- monoclinic LiSbO2 in C2/c, No. 15: DFT-PBEsol enthalpy of formation -1.67 eV per atom
- orthorhombic Li2InN in Cmcm, No. 63: DFT-PBE enthalpy of formation -0.16 eV per atom
- trigonal Sn2Ge5Pb in P3m1, No. 156: DFT-PBE enthalpy of formation 0.15 eV per atom
- tetragonal Cd2ZnSSe2 in I-4m2, No. 119: DFT-r2SCAN enthalpy of formation -0.80 eV per atom
- orthorhombic RuFe5Pt2 in Cmmm, No. 65: revPBE (remark: doubtful: it includes the strain energy of another functional's geometry) enthalpy of formation -0.04 eV per atom
- orthorhombic Co3Cu4Al5 in Cmm2, No. 35: SevenNet-0 (machine-learned potential) enthalpy of formation -0.06 eV per atom
- rhombohedral ScB4N5 in R3m, No. 160: PET-OMat-S (machine-learned potential) enthalpy of formation -0.88 eV per atom
- rhombohedral BaCdF2Cl2 in R-3m, No. 166: DFT-PBEsol (remark: doubtful: it includes the strain energy of another functional's geometry) enthalpy of formation -2.05 eV per atom